DFT results

Calculations on an I atom (in I3Ti; bonded to Ti; accepting an H bond from O; one of 3 alike) of the adsorbed product of the step O-H* + TiI4 → O-TiI3* + HI on OH-terminated anatase TiO2(001) (4.7 terminal OH nm⁻²) (coverage 0.78 × 10¹⁴ cm⁻²) with r2SCAN+rVV10 (remark: the real surface's full reconstruction is left out; the product may have lower forms) yield a bond length I-Ti of 2.68 Å, a hydrogen-bond length from H to its acceptor (accepted from O) of 2.55 Å and a height above the adsorbate-free surface's top heavy atom of 2.1 Å.